Calculated properties

compound & space group & system & method & remark & ionization energy [eV] & observed \\
\hline
MoSeTe & Pmn21 & sheet, 1 layer & rVV10 & doubtful & 5.1 & - \\
WMo$_2$S$_3$Se$_3$ & No. 8 & nanosheet, 1L nanosheet & rev-vdW-DF2 & doubtful & 5.4 & - \\
hawleyite (cadmium monosulfide) & - & (1 1 0)-oriented surface, 8.4 Å thin film & HSE06@PBE & - & 6.7 & CdS (phase not stated): ionisation energy 6.7 eV (single crystal, (110) face, 1x1 surface) \\
hexagonal dilithium peroxide (11$\bar{2}$0) & - & 7.9 Å thin film & DFT (PBE) & - & 4.5 & - \\
gamma-lithium aluminium oxide (0 0 1) & - & 11.0 Å thin film & DFT (PBEsol) & - & 6.4 & - \\
InGaAlAs$_3$ (0 1 0) & No. 44 & 4.2 Å thin film & DFT (PBEsol) & - & 5.3 & - \\
ordered Mg$_{0.8}$Zn$_{0.2}$O (1 0 0) & No. 12 & 17.2 Å thin film & DFT (PBE) & - & 4.3 & - \\
H4NF & P63mc & (10-10) surface, 7.5 Å film & DFT (PBEsol) & - & 6.5 & - \\